DFT results

* inverse perovskite Sr3GeO in No. 62, (001) facet, 10.6 Å film: r²SCAN electron affinity 1.71 eV